Simulation summary

We ran DFT (r2SCAN) on Mo3Te3I in R-3 and found that its heat of formation is -0.33 eV per atom.
We ran r2SCAN+rVV10 on ScAl2Se4 in R-3m (NM calculation) and found that its heat of formation is -1.21 eV per atom.